First-principles data

compound, space group, system, theory, remark, result, lab value
Au8Ag3Ga2, Cmmm, "(110) surface, 20.9 Å film", HSE06, -, theoretical energy band gap 0.00 eV, -
ordered In0.5Al0.5P, "Pmm2, No. 25", "neutral P vacancy (V_P) (site 3 of 6), 24-atom supercell, elemental reference states", AM05, doubtful: it includes the strain energy of another functional's geometry, E_form 3.08 eV, -
beta-Cr2N(10-10) surface, -, thickness t = 8.2 Å, HSE06, -, theoretical energy band gap 0.00 eV, "bulk Cr2N (P-31m): band gap = 0 eV (metallic, no gap)"
Ir5Rh3, "Cmmm, No. 65", "Ag on the Rh site (Ag_Rh) (next to 10 Ir and 2 Rh), 1 out of 12", HSE06, doubtful: it includes the strain energy of another functional's geometry, substitution energy 1.86 eV, -